First-principles data

## the reaction cyclo[CH(SiI)CHCHCHCH]* → cyclo[CH(Si)CHCHCHCH]* + I* on Si-terminated ZrSi2(021) (axes c < a < b)
optB88-vdW//rev-vdW-DF2 results
remark: the same calculation in rev-vdW-DF2 missed its lab check
activation energy from the adsorbed reactant: 0.18 eV